AgAuNi<sub>2</sub>Pd<sub>2</sub>Sn<sub>2</sub> in P3m1, superlattice period 1 + 1
functional: PET-OMat-S (machine-learned potential)
G<sub>VRH</sub>: 15.55 GPa
Young's modulus (Voigt–Reuss–Hill average): 43.96 GPa
elastic stiffness coefficient c<sub>11</sub>: 96.66 GPa
elastic stiffness coefficient c<sub>12</sub>: 79.24 GPa
elastic stiffness coefficient c<sub>13</sub>: 64.79 GPa
elastic stiffness coefficient c<sub>33</sub>: 158.3 GPa

TiPdPtNiSi<sub>4</sub> in Pm, superlattice period 1 + 1
functional: MACE-MPA-0 (machine-learned potential)
incompressibility: 146 GPa